Crystal; Symmetry; Case; Method; Remark; Result
C10H16N2O7; P1; N vacancy, site 1a at 0.05 0.52 0.8; r2SCAN+rVV10 with HSE06 band edges; -; "N_unpaired (q = +1) 0.00; N_unpaired (q = 0) 1; N_unpaired (q = -1) 0.00"
Sc3GaO6; R-3; Mg-on-Ga substitution, site 3b at 0 0 0.5; r2SCAN with HSE06 band edges; further charges may be stable; "N_unpaired (q = 0) 1; N_unpaired (q = -1) 0.00"
ordered Hf0.75Zr0.25O2; P1; interstitial Hf; r2SCAN with HSE06 band edges; further charges may be stable; "N_unpaired (q = +4) 0.00; N_unpaired (q = +3) 1; N_unpaired (q = 0) 0.00"
Sr3InRhO6; R-3c; Li-on-Sr substitution; r2SCAN with HSE06 band edges; further charges may be stable; "N_unpaired (q = 0) 1; N_unpaired (q = -1) 0.00"
sillenite-type Bi12GeO20; -; Cl-on-O substitution, site 8c at 0.3 0.3 0.3; r2SCAN with HSE06 band edges; further charges may be stable; "N_unpaired (q = +1) 0.00; N_unpaired (q = 0) 1"
zincblende CdSe; -; interstitial Se; r2SCAN+rVV10 with HSE06 band edges; -; "N_unpaired (q = +1) 1; N_unpaired (q = 0) 0.00"
MgCd3Se4; P-43m; Se on Cd's site; r2SCAN+rVV10 with HSE06 band edges; -; "N_unpaired (q = +2) 0.00; N_unpaired (q = +1) 1; N_unpaired (q = 0) 0.00; N_unpaired (q = -1) 1; N_unpaired (q = -2) 0.00"
Ti3Sn7O20; Cmmm; Al on Sn's site, site 2c at 0.5 0 0.5; r2SCAN with HSE06 band edges; further charges may be stable; "N_unpaired (q = 0) 1; N_unpaired (q = -1) 0.00"
Ba2Ti4O9F2; C2/m; F vacancy; r2SCAN with HSE06 band edges; further charges may be stable; "N_unpaired (q = +1) 0.00; N_unpaired (q = 0) 1"
RuMo2Se4; P-1; As-on-Se substitution, site 2i at 0.12 0.28 0.88; r2SCAN with HSE06 band edges; -; "N_unpaired (q = 0) 1; N_unpaired (q = -1) 0.00"
ordered Rb0.5Na0.5ZnP; P-3m1; C-on-P substitution; r2SCAN with HSE06 band edges; -; "N_unpaired (q = 0) 1; N_unpaired (q = -1) 0.00"
Sr2TaN3; C2/c; C on N's site, site 4e at 0 0.58 0.25; r2SCAN with HSE06 band edges; further charges may be stable; "N_unpaired (q = +3) 2; N_unpaired (q = -1) 0.00"
Ca2Hf7O16; R-3; interstitial Hf; r2SCAN with HSE06 band edges; -; "N_unpaired (q = +4) 0.00; N_unpaired (q = +3) 1; N_unpaired (q = +2) 0.00; N_unpaired (q = +1) 1"
rhombohedral GeTe; -; interstitial As; r2SCAN+rVV10 with HSE06 band edges; -; "N_unpaired (q = 0) 1; N_unpaired (q = -1) 0.00"
TiGeO4; Cmmm; Al-on-Ti substitution; r2SCAN with HSE06 band edges; further charges may be stable; "N_unpaired (q = 0) 1; N_unpaired (q = -1) 0.00"
zincblende CdS; F-43m; S-on-Cd antisite; r2SCAN with HSE06 band edges; further charges may be stable; "N_unpaired (q = +2) 0.00; N_unpaired (q = +1) 1; N_unpaired (q = 0) 0.00"
NaLuS2; R-3m; Ni on Lu's site; r2SCAN with HSE06 band edges; -; "N_unpaired (q = +1) 0.00; N_unpaired (q = 0) 1; N_unpaired (q = -1) 2; N_unpaired (q = -2) 1"
trigonal Se; -; interstitial Cu; r2SCAN+rVV10 with HSE06 band edges; -; "N_unpaired (q = +1) 0.00; N_unpaired (q = 0) 1; N_unpaired (q = -1) 0.00; N_unpaired (q = -3) 0.00"
wurtz-stannite Cu2MgSiS4; -; N-on-S substitution, site 2a at 0 0.7 0.34; r2SCAN with HSE06 band edges; further charges may be stable; "N_unpaired (q = 0) 1; N_unpaired (q = -1) 0.00"
clinopyroxene CaZnGe2O6; C2/c; F-on-O substitution, site 8f at 0.14 0.26 0.66; r2SCAN with HSE06 band edges; -; "N_unpaired (q = +1) 0.00; N_unpaired (q = 0) 1; N_unpaired (q = -1) 0.00"
Sr2CuGaO3S; P4/nmm; O vacancy, site 4f at 0.75 0.25 0.29; r2SCAN with HSE06 band edges; further charges may be stable; "N_unpaired (q = +2) 0.00; N_unpaired (q = +1) 1; N_unpaired (q = 0) 0.00"
SrS2; I4/mcm; Cl-on-S substitution; r2SCAN with HSE06 band edges; further charges may be stable; "N_unpaired (q = +1) 0.00; N_unpaired (q = 0) 1; N_unpaired (q = -1) 0.00"
NaLi3SiO4; I41/a; Li-on-Si antisite; r2SCAN with HSE06 band edges; -; "N_unpaired (q = +2) 1; N_unpaired (q = 0) 1; N_unpaired (q = -1) 0.00; N_unpaired (q = -2) 1; N_unpaired (q = -3) 0.00"
Ba2P2Se6; P21/c; As-on-Se substitution, site 4e at 0.33 0.52 0.26; r2SCAN+rVV10 with HSE06 band edges; -; "N_unpaired (q = +2) 1; N_unpaired (q = +1) 0.00; N_unpaired (q = 0) 1; N_unpaired (q = -1) 0.00"